Simulation summary

Tl$_{2}$SbSe$_{3}$ in C2/m
functional: r2SCAN+rVV10
interband ε$_{2}$ at 0.5 eV: 5.5
interband ε$_{2}$ at 0.75 eV: 35
interband ε$_{2}$ at 1 eV: 15
interband ε$_{2}$ at 1.25 eV: 11
interband ε$_{2}$ at 1.5 eV: 11
interband ε$_{2}$ at 2 eV: 19

Au$_{2}$PoS in Cm
functional: r2SCAN+rVV10
interband ε$_{2}$ at 0.5 eV: 0.00
interband ε$_{2}$ at 0.75 eV: 0.01
interband ε$_{2}$ at 1 eV: 4.3
interband ε$_{2}$ at 1.25 eV: 20
interband ε$_{2}$ at 1.5 eV: 24
interband ε$_{2}$ at 2 eV: 19

Li$_{3}$Pt$_{2}$As in I4$_{1}$/amd
functional: r2SCAN
interband ε$_{2}$ at 0.5 eV: 44
interband ε$_{2}$ at 0.75 eV: 29
interband ε$_{2}$ at 1 eV: 32
interband ε$_{2}$ at 1.25 eV: 22
interband ε$_{2}$ at 1.5 eV: 31
interband ε$_{2}$ at 2 eV: 22

Mg$_{3}$NiIn in Pmma
functional: r2SCAN
interband ε$_{2}$ at 0.5 eV: 120
interband ε$_{2}$ at 0.75 eV: 77
interband ε$_{2}$ at 1 eV: 51
interband ε$_{2}$ at 1.25 eV: 34
interband ε$_{2}$ at 1.5 eV: 26
interband ε$_{2}$ at 2 eV: 24

VWRhIr in I$\bar{4}$m2
functional: r2SCAN
interband ε$_{2}$ at 0.5 eV: 47
interband ε$_{2}$ at 0.75 eV: 15
interband ε$_{2}$ at 1 eV: 16
interband ε$_{2}$ at 1.25 eV: 24
interband ε$_{2}$ at 1.5 eV: 28
interband ε$_{2}$ at 2 eV: 41

La$_{5}$Cu$_{4}$AuAl$_{15}$ in I4mm
functional: r2SCAN
interband ε$_{2}$ at 0.5 eV: 39
interband ε$_{2}$ at 0.75 eV: 45
interband ε$_{2}$ at 1 eV: 35
interband ε$_{2}$ at 1.25 eV: 32
interband ε$_{2}$ at 1.5 eV: 27
interband ε$_{2}$ at 2 eV: 25

Nb2Pd3Cu in P4/mmm
functional: r2SCAN
interband ε$_{2}$ at 3 eV: 15
interband ε$_{2}$ at 5 eV: 8.9

Ca$_{2}$RhPt$_{2}$ in Immm
functional: r2SCAN
interband ε$_{2}$ at 0.5 eV: 45
interband ε$_{2}$ at 0.75 eV: 36
interband ε$_{2}$ at 1 eV: 27
interband ε$_{2}$ at 1.25 eV: 16
interband ε$_{2}$ at 1.5 eV: 15
interband ε$_{2}$ at 2 eV: 14

RhPd$_{5}$Zn$_{6}$ in Cmmm
functional: r2SCAN
interband ε$_{2}$ at 3 eV: 9.8
interband ε$_{2}$ at 5 eV: 7.4

AgIn$_{5}$Ga$_{2}$ in Cmcm
functional: r2SCAN
interband ε$_{2}$ at 0.5 eV: 196
interband ε$_{2}$ at 0.75 eV: 99
interband ε$_{2}$ at 1 eV: 70
interband ε$_{2}$ at 1.25 eV: 55
interband ε$_{2}$ at 1.5 eV: 36
interband ε$_{2}$ at 2 eV: 18

SrCaB12 in P4/mmm
functional: r2SCAN
interband ε$_{2}$ at 3 eV: 6.6
interband ε$_{2}$ at 5 eV: 7.8

Ti$_{5}$TaC$_{3}$ in C2/m
functional: r2SCAN
interband ε$_{2}$ at 0.5 eV: 23
interband ε$_{2}$ at 0.75 eV: 21
interband ε$_{2}$ at 1 eV: 22
interband ε$_{2}$ at 1.25 eV: 21
interband ε$_{2}$ at 1.5 eV: 18
interband ε$_{2}$ at 2 eV: 15

La$_{2}$PtZn$_{5}$ in Cmcm
functional: r2SCAN
interband ε$_{2}$ at 3 eV: 9.6
interband ε$_{2}$ at 5 eV: 8.3

La$_{2}$YAu in Imm2
functional: r2SCAN
interband ε$_{2}$ at 0.5 eV: 108
interband ε$_{2}$ at 0.75 eV: 50
interband ε$_{2}$ at 1 eV: 35
interband ε$_{2}$ at 1.25 eV: 29
interband ε$_{2}$ at 1.5 eV: 23
interband ε$_{2}$ at 2 eV: 20

Sn$_{2}$BiTe in I4$_{1}$/amd
functional: r2SCAN+rVV10
interband ε$_{2}$ at 3 eV: 6.9
interband ε$_{2}$ at 5 eV: 1.9

CaHf$_{2}$Pd$_{9}$ in P4/mmm
functional: r2SCAN
interband ε$_{2}$ at 3 eV: 19
interband ε$_{2}$ at 5 eV: 7.7

Ba$_{3}$Au in P4/mmm
functional: r2SCAN
interband ε$_{2}$ at 3 eV: 3.7
interband ε$_{2}$ at 5 eV: 3.4

Ba$_{5}$Ga$_{5}$Sb in P$\bar{6}$m2
functional: r2SCAN
interband ε$_{2}$ at 0.5 eV: 20
interband ε$_{2}$ at 0.75 eV: 11
interband ε$_{2}$ at 1 eV: 21
interband ε$_{2}$ at 1.25 eV: 28
interband ε$_{2}$ at 1.5 eV: 27
interband ε$_{2}$ at 2 eV: 17

YRuZn in Imma
functional: r2SCAN
interband ε$_{2}$ at 0.5 eV: 61
interband ε$_{2}$ at 0.75 eV: 40
interband ε$_{2}$ at 1 eV: 34
interband ε$_{2}$ at 1.25 eV: 30
interband ε$_{2}$ at 1.5 eV: 28
interband ε$_{2}$ at 2 eV: 22

CaPdSb in P-6m2
functional: r2SCAN
interband ε$_{2}$ at 0.5 eV: 19
interband ε$_{2}$ at 0.75 eV: 15
interband ε$_{2}$ at 1 eV: 0.57
interband ε$_{2}$ at 1.25 eV: 0.19
interband ε$_{2}$ at 1.5 eV: 0.29
interband ε$_{2}$ at 2 eV: 4.3

BaAuGaGe2 in I-4m2
functional: r2SCAN
interband ε$_{2}$ at 0.5 eV: 69
interband ε$_{2}$ at 0.75 eV: 39
interband ε$_{2}$ at 1 eV: 19
interband ε$_{2}$ at 1.25 eV: 24
interband ε$_{2}$ at 1.5 eV: 23
interband ε$_{2}$ at 2 eV: 24

Mg$_{3}$Au$_{7}$ in C2/m
functional: r2SCAN
interband ε$_{2}$ at 0.5 eV: 126
interband ε$_{2}$ at 0.75 eV: 60
interband ε$_{2}$ at 1 eV: 31
interband ε$_{2}$ at 1.25 eV: 17
interband ε$_{2}$ at 1.5 eV: 12
interband ε$_{2}$ at 2 eV: 9.9

YMoB$_{3}$ in P2$_{1}$/m
functional: r2SCAN
interband ε$_{2}$ at 3 eV: 12
interband ε$_{2}$ at 5 eV: 9.3

AcRePO in P4/nmm
functional: r2SCAN
interband ε$_{2}$ at 3 eV: 2.9
interband ε$_{2}$ at 5 eV: 5.3

ZrHg$_{2}$In in P4/mmm
functional: r2SCAN
interband ε$_{2}$ at 0.5 eV: 17
interband ε$_{2}$ at 0.75 eV: 21
interband ε$_{2}$ at 1 eV: 21
interband ε$_{2}$ at 1.25 eV: 21
interband ε$_{2}$ at 1.5 eV: 27
interband ε$_{2}$ at 2 eV: 37

Sr3InGaSn2 in Imm2
functional: r2SCAN
interband ε$_{2}$ at 0.5 eV: 4.0
interband ε$_{2}$ at 0.75 eV: 5.1
interband ε$_{2}$ at 1 eV: 12
interband ε$_{2}$ at 1.25 eV: 14
interband ε$_{2}$ at 1.5 eV: 12
interband ε$_{2}$ at 2 eV: 16

Sc$_{2}$Ni$_{2}$Rh$_{4}$C in I4/mmm
functional: r2SCAN
interband ε$_{2}$ at 0.5 eV: 39
interband ε$_{2}$ at 0.75 eV: 26
interband ε$_{2}$ at 1 eV: 20
interband ε$_{2}$ at 1.25 eV: 29
interband ε$_{2}$ at 1.5 eV: 32
interband ε$_{2}$ at 2 eV: 28

MgRuSi in I4mm
functional: r2SCAN
interband ε$_{2}$ at 3 eV: 19
interband ε$_{2}$ at 5 eV: 13

Rh6GaAl5 in Cmmm
functional: r2SCAN
interband ε$_{2}$ at 3 eV: 12
interband ε$_{2}$ at 5 eV: 4.9

MgIrGa in I2$_{1}$2$_{1}$2$_{1}$
functional: r2SCAN
interband ε$_{2}$ at 0.5 eV: 125
interband ε$_{2}$ at 0.75 eV: 68
interband ε$_{2}$ at 1 eV: 39
interband ε$_{2}$ at 1.25 eV: 24
interband ε$_{2}$ at 1.5 eV: 18
interband ε$_{2}$ at 2 eV: 12

TiVCr in Imma
functional: r2SCAN
interband ε$_{2}$ at 0.5 eV: 67
interband ε$_{2}$ at 0.75 eV: 59
interband ε$_{2}$ at 1 eV: 46
interband ε$_{2}$ at 1.25 eV: 35
interband ε$_{2}$ at 1.5 eV: 40
interband ε$_{2}$ at 2 eV: 40

Y$_{5}$Cu$_{4}$In in P4/mmm
functional: r2SCAN
interband ε$_{2}$ at 0.5 eV: 61
interband ε$_{2}$ at 0.75 eV: 40
interband ε$_{2}$ at 1 eV: 21
interband ε$_{2}$ at 1.25 eV: 15
interband ε$_{2}$ at 1.5 eV: 12
interband ε$_{2}$ at 2 eV: 11